Simulation summary

Within LAK on r2SCAN geometries, an O atom (bonded to 2 Ga and 1 Zn at 1.83 to 1.99 Å) (the lower in coupling of 2 such) in low-density amorphous InGaZnO4 (4.75 g/cm³) (non-defective cell, melt-quench realization 1) (remark: such values missed their lab check; a learned potential made the glass) is found to have a quadrupole coupling C_Q of ¹⁷O of 4.44 MHz.